Task: estimate the HSE06 with spin–orbit coupling result for holes in HgCd2Se3 [Cc, monoclinic].
Answer: peak τ-scaled power factor σS²/τ at 300 K under the constraint abs(S) ≥ 100 μV K⁻¹ 6.1 ×10¹⁰ W/(m K² s) and peak τ-scaled power factor σS²/τ at 600 K under the constraint abs(S) ≥ 100 μV K⁻¹ 22 ×10¹⁰ W/(m K² s)

Q: What does r2SCAN with spin–orbit coupling give for electrons in orthorhombic LaScO3 [Pnma, orthorhombic]?
A: The maximum PF/τ at 300 K is 5.2 ×10¹⁰ W/(m K² s), the maximum PF/τ at 600 K is 18 ×10¹⁰ W/(m K² s) and the maximum PF/τ at 900 K is 28 ×10¹⁰ W/(m K² s).

Q: What does r2SCAN with spin–orbit coupling give for holes in Ge2TeSe [R-3m, rhombohedral] (remark: The undoped crystal's own electrons and holes change the coefficient by 10 μV/K or more up to 10¹⁸ per cm³ at 600 K and up to 10¹⁹ at 900 K, and the second set's often at heavier doping and lower temperature too. Those values hang on the gap, and on giving electrons and holes the same relaxation time. r2SCAN usually makes a gap too narrow. HSE06 gives these bands a gap of 0.44 eV)?
A: The maximum PF/τ at 300 K is 56 ×10¹⁰ W/(m K² s), the maximum PF/τ at 600 K is 130 ×10¹⁰ W/(m K² s) and the maximum PF/τ at 900 K is 200 ×10¹⁰ W/(m K² s).

Q: What does r2SCAN with spin–orbit coupling give for electrons in double perovskite Ca2ScTaO6?
A: The peak τ-scaled power factor σS²/τ at 300 K under the constraint abs(S) ≥ 100 μV K⁻¹ is 14 ×10¹⁰ W/(m K² s).

Task: estimate the r2SCAN with spin–orbit coupling result for holes in rhombohedral B4C.
Answer: maximum PF/τ at 300 K 35 ×10¹⁰ W/(m K² s), maximum PF/τ at 600 K 64 ×10¹⁰ W/(m K² s) and maximum PF/τ at 900 K 90 ×10¹⁰ W/(m K² s)

Task: estimate the r2SCAN with spin–orbit coupling result for holes in Ho(OH)3 [P63/m, hexagonal].
Answer: maximum PF/τ at 300 K 5.0 ×10¹⁰ W/(m K² s), maximum PF/τ at 600 K 17 ×10¹⁰ W/(m K² s) and maximum PF/τ at 900 K 28 ×10¹⁰ W/(m K² s)

Q: What does HSE06 with spin–orbit coupling give for holes in La2ZnTi2O8 [P-4m2, tetragonal]?
A: The maximum PF/τ at 300 K is 15 ×10¹⁰ W/(m K² s), the maximum PF/τ at 600 K is 36 ×10¹⁰ W/(m K² s) and the maximum PF/τ at 900 K is 51 ×10¹⁰ W/(m K² s).

Task: estimate the r2SCAN with spin–orbit coupling result for electrons in Sn2O(CN2) [Pccn, orthorhombic].
Answer: maximum PF/τ at 300 K 6.1 ×10¹⁰ W/(m K² s), maximum PF/τ at 600 K 21 ×10¹⁰ W/(m K² s) and maximum PF/τ at 900 K 37 ×10¹⁰ W/(m K² s)

Q: What does r2SCAN with spin–orbit coupling give for holes in KTlO [C2/m, monoclinic]?
A: The maximum PF/τ at 300 K is 12 ×10¹⁰ W/(m K² s), the maximum PF/τ at 600 K is 30 ×10¹⁰ W/(m K² s) and the maximum PF/τ at 900 K is 40 ×10¹⁰ W/(m K² s).

Task: estimate the HSE06 with spin–orbit coupling result for electrons in Ca2Bi2O7 [Imma].
Answer: maximum PF/τ at 300 K 2.2 ×10¹⁰ W/(m K² s), maximum PF/τ at 600 K 6.2 ×10¹⁰ W/(m K² s) and maximum PF/τ at 900 K 11 ×10¹⁰ W/(m K² s)

Q: What does HSE06 with spin–orbit coupling give for holes in alpha-Mg3Sb2?
A: The peak τ-scaled power factor σS²/τ at 600 K under the constraint abs(S) ≥ 100 μV K⁻¹ is 8.8 ×10¹⁰ W/(m K² s) and the peak τ-scaled power factor σS²/τ at 900 K under the constraint abs(S) ≥ 100 μV K⁻¹ is 17 ×10¹⁰ W/(m K² s).

Task: estimate the r2SCAN with spin–orbit coupling result for holes in TiSnO4 [I41md].
Answer: maximum PF/τ at 300 K 5.5 ×10¹⁰ W/(m K² s), maximum PF/τ at 600 K 14 ×10¹⁰ W/(m K² s) and maximum PF/τ at 900 K 25 ×10¹⁰ W/(m K² s)

Task: estimate the HSE06 with spin–orbit coupling result for holes in SrSiF6 [R-3m, rhombohedral].
Answer: maximum PF/τ at 300 K 8.3 ×10¹⁰ W/(m K² s), maximum PF/τ at 600 K 20 ×10¹⁰ W/(m K² s) and maximum PF/τ at 900 K 28 ×10¹⁰ W/(m K² s)

Q: What does r2SCAN with spin–orbit coupling give for electrons in CrGa4 [Im-3m, cubic] (remark: The undoped crystal's own electrons and holes change the coefficient by 10 μV/K or more up to 10²⁰ per cm³ at 300 K, up to 10²⁰ at 600 K and up to 10²⁰ at 900 K, and the second set's often at heavier doping and lower temperature too. Those values, of which some even have their sign reversed, hang on the overlap, and on giving electrons and holes the same relaxation time. HSE06 gives these bands no gap)?
A: The maximum PF/τ at 300 K is 3.6 ×10¹⁰ W/(m K² s), the maximum PF/τ at 600 K is 11 ×10¹⁰ W/(m K² s) and the maximum PF/τ at 900 K is 20 ×10¹⁰ W/(m K² s).

Q: What does r2SCAN with spin–orbit coupling give for holes in Cd2Sn2AsP3 [C2] (remark: The undoped crystal's own electrons and holes change the coefficient by 10 μV/K or more up to 10¹⁸ per cm³ at 900 K, and the second set's often at heavier doping and lower temperature too. Those values hang on the gap, and on giving electrons and holes the same relaxation time. r2SCAN usually makes a gap too narrow. HSE06 gives these bands a gap of 0.99 eV)?
A: The maximum PF/τ at 300 K is 11 ×10¹⁰ W/(m K² s), the maximum PF/τ at 600 K is 37 ×10¹⁰ W/(m K² s) and the maximum PF/τ at 900 K is 65 ×10¹⁰ W/(m K² s).

Task: estimate the HSE06 with spin–orbit coupling result for electrons in MgSiAsP [Cc, monoclinic].
Answer: maximum PF/τ at 300 K 5.6 ×10¹⁰ W/(m K² s), maximum PF/τ at 600 K 20 ×10¹⁰ W/(m K² s) and maximum PF/τ at 900 K 39 ×10¹⁰ W/(m K² s)